Simulation summary

crystal & symmetry & functional & result \\
\hline
V$_8$MoCr$_2$ & C2/m & DFT (r2SCAN) & Cr quadrupolar coupling constant C$_Q$ (absolute value) 2.91 MHz; highest NQR transition frequency for Cr 1.46 MHz \\
Ca$_2$RuZn$_6$ & P-3m1 & DFT (r2SCAN) & Ru quadrupolar coupling constant C$_Q$ (absolute value) 12.8 MHz; highest NQR transition frequency for Ru 3.83 MHz; electric field gradient (EFG) V$_{zz}$ at zinc nuclei -4.46 ×10²¹ V/m²; EFG asymmetry parameter η at the Zn site 0.05; Zn quadrupolar coupling constant C$_Q$ (absolute value) 13.2 MHz; highest NQR transition frequency for Zn 3.95 MHz \\